First-principles data

* low-density amorphous InGaZnO4 (5.53 g/cm³), O atom (of a hydroxyl; neighbours Zn at 1.96 Å (which has 5 O), Zn at 2.11 Å (5 O), In at 2.26 Å (5 O); H at 0.974 Å; 0.97 Å from the defect) at interstitial H (charge +1; as a hydroxyl; nearest metals Zn at 2.3 Å, Zn at 2.4 Å, In at 2.5 Å, Ga at 2.7 Å and Ga at 3.4 Å), spectral broadening 1 eV, measured ZnO peak used as the energy calibration standard: LAK with a full core hole on r²SCAN geometries (remark: such values missed their lab check; a learned potential made the glass) O K-edge XANES onset energy at σ = 0.25 Mb 533.83 eV, center of mass of the O K-edge XAS spectrum between 528 and 548 eV 539.32 eV, location of the 1st of 2 maxima in the O K-edge absorption cross-section 536.8 eV, energy of the 2nd of 2 peaks in the O K-edge XANES 539.6 eV
* amorphous 4:1:1 indium-gallium-zinc oxide, O atom (neighbours In at 2.06 Å (which has 5 O), In at 2.10 Å (6 O), In at 2.15 Å (6 O), In at 2.23 Å (5 O)), quenched, defect-free, sample ID 6, 1 eV broadening applied, energy calibrant: measured ZnO peak: r²SCAN with half a core hole (remark: such values missed their lab check; a learned potential made the glass) O K-edge XANES onset energy at σ = 0.25 Mb 531.99 eV, center of mass of the O K-edge XAS spectrum between 528 and 548 eV 538.67 eV, location of the 1st of 3 maxima in the O K-edge absorption cross-section 534.5 eV, energy of the 2nd of 3 peaks in the O K-edge XANES 539.5 eV, energy of the 3rd of 3 absorption maxima at the oxygen K edge 546.2 eV
* amorphous 2:1:3 indium-gallium-zinc oxide, O atom (neighbours Ga at 1.87 Å (which has 4 O), Zn at 2.03 Å (4 O), In at 2.06 Å (3 O), Zn at 2.17 Å (4 O); 3.27 Å from the defect) at an O vacancy (charge +2; the missing O was bonded to 2 In and 2 Zn; nearest metals In at 2.4 Å, In at 2.4 Å, Zn at 2.6 Å, Zn at 3.4 Å and Zn at 3.5 Å), spectral broadening 1 eV, measured ZnO peak used as the energy calibration standard: r²SCAN with half a core hole (remark: such values missed their lab check; a learned potential made the glass) O K-edge XANES onset energy at σ = 0.25 Mb 530.84 eV, center of mass of the O K-edge XAS spectrum between 528 and 548 eV 538.79 eV, location of the 1st of 2 maxima in the O K-edge absorption cross-section 537.5 eV, energy of the 2nd of 2 peaks in the O K-edge XANES 540.9 eV
* amorphous In-Zn oxide (In:Zn = 2:1), O atom (neighbours Zn at 2.06 Å (which has 4 O), In at 2.17 Å (5 O), In at 2.18 Å (6 O), In at 2.18 Å (5 O); 3.25 Å from the defect) at an O vacancy (charge 0; the missing O was bonded to 3 In and 1 Zn; nearest metals In at 1.6 Å, Zn at 1.8 Å, In at 2.0 Å, In at 2.9 Å and In at 3.7 Å), 1 eV broadening, energy scale calibrated to ZnO's measured peak: LAK with a full core hole on r²SCAN geometries (remark: such values missed their lab check; a learned potential made the glass; includes a lasting rearrangement of the glass) O K-edge XANES onset energy at σ = 0.25 Mb 531.47 eV, center of mass of the O K-edge XAS spectrum between 528 and 548 eV 538.14 eV, location of the 1st of 2 maxima in the O K-edge absorption cross-section 534.6 eV, energy of the 2nd of 2 peaks in the O K-edge XANES 538.1 eV